one-shot HSE06 on r²SCAN+rVV10 orbitals and geometries gives a substrate-free film of 6 cation layers cut parallel to (10-10) from a wurtzite-type AlN crystal (P63mc) (in-plane lattice relaxed, with areas as cut, bare) (remark: not checked against measurements; the k-mesh can miss a band edge) an ionisation energy (mean of both faces) of 6.42 eV, an E<sub>ea</sub> averaged over the two sides of 2.46 eV and a calculated energy gap (counting any surface states) of 3.95 eV.
DFT-LDA predicts that the tetragonal P42/nmc phase of ZrO<sub>2</sub> with Ca on 3.12% of the cation sublattice, 1.56% of O sites vacant for charge compensation and a further 3.12% vacant without compensation (stress-free, one quasi-random Zr31CaO61 cell) (remark: not checked against measurements) has a shortest pseudocubic lattice parameter of 5.035 Å, an intermediate edge length of the pseudocubic cell of 5.036 Å and a long-axis lattice parameter of the pseudocubic cell of 5.097 Å.
ωB97M-V/SMD//B3LYP-D4 gives the second intermediate in the aqueous cleavage of the In-O bond of [In(OH)3-OSi(OH)3]⁻ (a cluster model of a silicate of In) by F⁻ (3 further explicit waters, etchant at 1 mol/L, a path on which the metal first binds the new group; at this point: with the bond whole and a new group other than water on the metal) (remark: continuum solvation is poor at so high a charge) a Wiberg bond order between the central In and the leaving O of 0.14, an IAO atomic charge at the In centre of 1.52 e, a leaving O atom charge (IAO) of -0.91 e and a Wiberg index of the In–F bond just formed of 0.39.
r²SCAN-D4//ωB97X-D3(BJ) gives gaseous Br2 (name: bromine) (remark: this method's mean absolute error is over its lab check's limit) a vertical IE of 10.27 eV.
r²SCAN+rVV10 + harmonic transition-state theory on rescaled r²SCAN geometries and vibrations gives Cl migration by the interstitial mechanism in AuAl2 (space group Fm-3m) (under 1 bar each of HCl and H2, as if the solution stayed dilute and no compound formed) (remark: not checked against measurements; the barrier differs much at the rougher settings that chose the path; reaching this path from the most stable site may cost more) a common logarithm of the permeability coefficient in atoms per metre per second at 100 °C of -28.5, a common logarithm of the permeability coefficient in atoms per metre per second at 400 °C of -8.0 and a common logarithm of the permeability coefficient in atoms per metre per second at 800 °C of 1.6.
LAK on r²SCAN geometries gives an O atom (bonded to 2 In and 1 Ga; 3.24 Å from the defect) at an O vacancy holding two H (charge 0; as two H on metals; the missing O was bonded to 1 In, 1 Ga and 2 Zn; nearest metals In at 1.9 Å, Zn at 2.4 Å, Zn at 2.4 Å, Ga at 2.7 Å and Zn at 3.4 Å) in amorphous In-Ga-Zn oxide (In:Ga:Zn = 1:1:2) (remark: such values missed their lab check; a learned potential made the glass; includes a lasting rearrangement of the glass) a C_Q(¹⁷O) of -3.59 MHz.
optB88-vdW//rev-vdW-DF2 predicts that the reaction SiCl2* → SiCl* + Cl* on Ru/Si-terminated CsCl-type RuSi(110) (remark: not checked against measurements) has a reaction energy with each species adsorbed separately of 0.49 eV.
B3LYP-D4/C-PCM predicts that the third transition state in the aqueous cleavage of the Si-N bond of SiCl(OH)2-NHSiH3 (a cluster model of nitride with leftover Cl) by acid hydrolysis with H3O⁺ (3 further explicit waters, etchant at 1 mol/L, associative path; at this point: Si-N breaks) has a length of the Si–N bond to the leaving group of 2.666 Å and an imaginary frequency magnitude of 114 cm^-1.
harmonic transition-state theory on rev-vdW-DF2 predicts that HI* + O* → OH* + I* on an Si-terminated tetragonal-phase MoSi<sub>2</sub>(112) slab (remark: this method missed its lab check on barriers; the surface itself rearranges) has a base-10 logarithm of the per-site forward rate constant in s⁻¹ at 200 °C and unit coverages of 12.2, a base-10 logarithm of the per-site forward rate constant in s⁻¹ at 300 °C and unit coverages of 12.1, a base-10 logarithm of the per-site forward rate constant in s⁻¹ at 400 °C and unit coverages of 12.0 and a lg(k<sub>rev</sub>/s⁻¹) at 300 °C, site-normalised, unit coverages of -1.7.
rev-vdW-DF2 predicts that the reaction tmeda* → CH3N(CH2)CH2CH2N(CH3)CH3* + H* on Al/Co-terminated CoAl(110) (tmeda: tetramethylethylenediamine) (remark: not checked against measurements) has a reaction energy with each species adsorbed separately of -0.42 eV.
transition-state theory on optB88-vdW//r²SCAN+rVV10 gives the reaction MoCl5 → MoCl4* + Cl* at a full inhibitor layer of CF3COOH (bound by CF3COOH → C2OF3* + O* + ½ H2; 3.9 per nm²) on clean molybdenum (110) surface (1.54 nm² cell, gas at 10 Pa) (remark: not checked against measurements; from a constrained structure, not a true saddle; the inhibitors move aside, over an unknown barrier; with estimated vibrations) an E<sub>a</sub>(from adsorbed state, 400 °C) in the Arrhenius rate law of 0.29 eV, a log10(k/s⁻¹) from the adsorbed state at 400 °C of 9.8 and a log₁₀ of the forward reaction rate per surface site (s⁻¹) at 400 °C, back reaction ignored of 2.1.
r²SCAN with semicore states predicts that an O atom (bonded to 1 In, 1 Ga and 2 Zn at 1.85 to 2.18 Å) in amorphous InGaZnO<sub>4</sub> (a-InGaZnO<sub>4</sub>) (defect-free, quenched sample 6) (remark: such values missed their lab check; a learned potential made the glass) has a C_Q(¹⁷O) of -2.57 MHz.
transition-state theory on r²SCAN+rVV10 gives the reaction MoO2Br2 → MoOBr2* + O* on bare Ru(0001) (1.01 nm² cell, gas at 10 Pa) (remark: this method missed its lab check on sticking probabilities; a higher saddle may lie on the way; a lower path may exist; a structure isn't fully relaxed; the adsorbed molecule has a nearly broken bond; with estimated vibrations) a log10 of the prefactor of the reaction from the adsorbed state in s⁻¹ at 250 °C of 13.5 and a log10(k/s⁻¹) from the adsorbed state at 250 °C of -2.0.
r2SCAN meta-GGA gives an O atom (bonded to 1 In and 2 Ga; 3.33 Å from the defect) at an O vacancy (charge +2; the missing O was bonded to 2 In and 1 Ga; nearest metals In at 2.1 Å, In at 2.4 Å, Ga at 2.6 Å, Ga at 3.6 Å and In at 3.7 Å) in amorphous In-Ga oxide (In:Ga = 1:1) (remark: not checked against measurements; a learned potential made the glass; includes a lasting rearrangement of the glass; without the cell's charged background, about 0.2 eV higher per unit of positive charge; with the core hole its sign may differ) an O 1s binding energy shift in the initial-state approximation, relative to the O mean in the pristine film of -0.03 eV and an O 1s BE shift (initial state only, same atom, defective minus pristine) of -0.08 eV.
r²SCAN ΔSCF predicts that Ga on Al's site next to N on O's site in alpha-Al2O3 (space group R-3c) (charge -1, atom: Al with 1 N at 1.82 Å and 5 O at 1.87 to 2.02 Å, 1.8 Å from the defect) (remark: such values missed their lab check, which had only other elements) has an Al 2p core-electron binding energy shift (ΔCEBE) relative to the pristine lattice of -1.12 eV, an initial-state contribution to the Al 2p core-level shift relative to the perfect crystal of -1.01 eV and a screening contribution to the Al 2p binding-energy shift with respect to the pristine crystal of -0.11 eV.
r²SCAN with HSE06 band edges gives a cadmium-for-yttrium substitution (Cd<sub>Y</sub>) in cubic Y<sub>2</sub>O<sub>3</sub> (on the 8a site with 6 O neighbours at a mean 2.28 Å) (remark: a charge may not be stable; the carriers may be the host's own; the host's gap may be too narrow; the carriers probably lie mostly on the host's atoms; this method missed its lab check) a (3-/-) thermodynamic transition level above the valence band edge of 5.38 eV and a (3-/-) thermodynamic transition level below the conduction band edge of 0.27 eV.
r2SCAN meta-GGA predicts that wurtzite AlN alloyed with Mg and Mo at 12.5% and 4.17% of the cation sites, respectively (stress-free, one quasi-random Al40Mg6Mo2N48 cell, single domain) (remark: not checked against measurements) has an elastic constant C<sub>11</sub> of 354 GPa, an elastic constant C<sub>12</sub> of 132 GPa, an elastic constant C<sub>13</sub> of 107 GPa, an elastic constant C<sub>33</sub> of 294 GPa and an elastic constant C<sub>44</sub> of 108 GPa.
TASK gives the Si_C defect near the polar-face SiO<sub>2</sub>/4H-SiC interface (3.8 Å into the 4H-SiC from interface 1, the Si face, (0001), of 4H-SiC against SiO2, at a site bonded to 4 Si) (remark: one site in one model; one charge is only metastable; the same calculation in HSE06 missed its lab check) a thermodynamic charge-state transition energy (+2/+1) measured from the valence band top of 4H-SiC of -0.40 eV.
HSE06 hybrid DFT predicts that the nitrogen–magnesium complex (N<sub>O</sub>–Mg<sub>Si</sub>) in alpha-quartz SiO<sub>2</sub> (space group P3<sub>2</sub>21) (charge -1, spin 1, about C1 symmetry, nucleus: Mg with 3 O at 1.84 to 1.86 Å and 1 N at 2.12 Å, part of the defect, 2.12 Å from the atom with the most spin) has a ²⁵Mg NQCC of 22.0 MHz, an EFG asymmetry parameter η of 0.28, a site spin magnetisation (Voronoi-cell integration) of 0.003 electrons, a s-projected spin magnetization within the atom's PAW sphere of -0.001 electrons, a net p-electron spin within the atom's projector augmented-wave sphere of -0.001 electrons and an integrated d spin density inside the atomic PAW sphere of 0.001 electrons.
r²SCAN+rVV10 predicts that the etch step *TiF2 + HF(g) → *TiF2-F + H (on 1 O) (HF splitting its H-F bond; once the site has reacted with 2 HF) on pristine (101) facet of anatase TiO<sub>2</sub> (1.16 nm² cell) has a ZPE(TS) − ZPE(adsorbed state) of -0.03 eV, a ZPE correction to the transition-state energy (vs. separated reactants) of 0.04 eV, a ZPVE correction to the adsorption energy before reaction of 0.08 eV and a ΔE<sub>ZPE</sub> for the reaction, from isolated reactants to product of 0.07 eV.
PBE0-D3(BJ)/SMD//B3LYP-D4 with 12 explicit outer waters gives the aqueous equilibrium [La(H2O)9]³⁺ + C6H4O2²⁻ ⇌ [La(C6H4O2)(H2O)6]⁺ + 3 H2O (ligand, in any protonation state: catecholate) (remark: the same calculation in ωB97M-V/SMD missed its lab check; the method's mean absolute error on like measurements is 2.2 log units) a log₁₀ K<sub>bind</sub> (25 °C) of 14.4.
B2GP-PLYP-D3(BJ)//ωB97X-D3(BJ) predicts that the gas-phase dissociation dmamp → (CH3)2NCH2C(O)CH3 + CH3 (parent molecule: 1-dimethylamino-2-methyl-2-propoxyl radical) (remark: not checked against measurements) has a bond dissociation energy D_0 of -0.01 eV.
r2SCAN meta-GGA predicts that a silicon-on-nickel antisite defect (Si<sub>Ni</sub>) in orthorhombic NiSi (space group Pnma) (remark: not checked against measurements) has a lowest principal value of the force dipole tensor (positive when it dilates the crystal) of 3.8 eV, a middle principal value of the elastic dipole tensor P<sub>ij</sub> (positive = expands the crystal) of 6.2 eV and a largest eigenvalue of the defect force-dipole tensor (positive when the defect expands the lattice) of 11.0 eV.
rev-vdW-DF2 gives substitutional Ge at the Ir site 0.3 Å below the Al/Ir-terminated IrAl(110) surface (remark: this method missed its lab check on pure metals) a reaction energy ΔE for host + Ge(s) → Ge-substituted host + Ir(s) of 0.85 eV and a segregation energy relative to the equivalent site 4.4 Å below the surface (negative if this site is favored) of -2.41 eV.
ωB97M(2)//PBE0-D3(BJ) gives the gas-phase reaction Ti(NMe2)3(OtBu) → Ti(NMe2)2(OtBu) + NMe2 (remark: not checked against measurements) a bond dissociation enthalpy (BDE) at 298 K of 333.1 kJ/mol.
ωB97M-V//ωB97X-D3(BJ) gives gaseous CHF2CHF (name: 1,2,2-trifluoroethyl radical) (remark: not checked against measurements) a vertical IE of 9.83 eV, an electron affinity (vertical) of 0.40 eV, an adiabatic EA with the anion optimized to a complex of weakly interacting fragments of 1.87 eV and a VDE (anion optimizes to a loose complex of fragments) of 4.50 eV.
PBEsol + Boltzmann transport predicts that trigonal Ta<sub>2</sub>N (space group P-3m1) (remark: the same calculation in r2SCAN missed its lab check) has an electrical resistivity due to phonon scattering at 373 K, current along a of 22.5 uOhm cm, a ρ<sub>ph</sub> along the c axis at 373 K of 14.1 uOhm cm and a directionally averaged electron-phonon resistivity at 373 K of 18.8 uOhm cm.
r²SCAN ΔSCF on HSE06 geometries gives an N atom (bonded to 1 H at 1.02 Å, 1 Al at 1.92 Å and 2 Ga at 1.94 to 1.97 Å; 3.5 Å from the defect's centre; 0.8 Å into the Al0.25Ga0.75N from the interface at the N face (000-1) of Al0.25Ga0.75N) at an N vacancy (charge +3; 2.3 Å into the amorphous Si3N4 from the interface at the N face (000-1) of Al0.25Ga0.75N) in a stack of Si<sub>3</sub>N<sub>4</sub>/Al<sub>0.25</sub>Ga<sub>0.75</sub>N system (polar Al<sub>0.25</sub>Ga<sub>0.75</sub>N orientations) (remark: atoms' shifts narrowly missed their lab check; one small model of the interface; includes a wider rearrangement of the stack) a N 1s binding energy minus its average over interior sites of the Al<sub>0.25</sub>Ga<sub>0.75</sub>N without the defect of 1.71 eV.
ωB97X-D3(BJ) gives gaseous SnH(OMe)3⁻ (doublet, anion of: hydridotrimethoxotin) a largest angle subtended at Sn by two O atoms of 171 degrees.
HSE06 hybrid DFT gives a silicon interstitial (Si<sub>i</sub>) in β-Si<sub>3</sub>N<sub>4</sub> (charge -3, spin 1/2, about C3h symmetry, nucleus: Si with 4 N at 1.81 to 1.94 Å and 1 Si at 2.34 Å, 2.34 Å from the atom with the most spin, mean of 3 alike) a site spin magnetisation (Voronoi-cell integration) of -0.005 electrons, a s-projected spin magnetization within the atom's PAW sphere of -0.003 electrons and a net p-electron spin within the atom's projector augmented-wave sphere of -0.007 electrons.
DFT (PBEsol) gives tetragonal ScCo<sub>2</sub>Si<sub>2</sub> (space group I4/mmm) (remark: not checked against measurements) a (ρ₀λ)_a, constant mean free path of 17.1 ×10⁻¹⁶ Ω m², a product of bulk resistivity and electron mean free path for current along c, with constant mean free path of 10.1 ×10⁻¹⁶ Ω m² and a direction-averaged ρ₀λ product (constant mean free path approximation) of 13.9 ×10⁻¹⁶ Ω m².
scalar-relativistic PBE0 predicts that an isolated neutral Sc–Xe atom pair (lowest electronic state found, relative to the separate atoms) (remark: not checked against measurements) has an E<sub>int</sub> at R = 0.25 Å of 11457.3 eV, an E<sub>int</sub> at R = 0.3 Å of 7383.5 eV, an E<sub>int</sub> at R = 0.35 Å of 4990.9 eV, an E<sub>int</sub> at R = 0.4 Å of 3516.0 eV, an E<sub>int</sub> at R = 0.45 Å of 2563.3 eV and an E<sub>int</sub> at R = 0.5 Å of 1907.9 eV.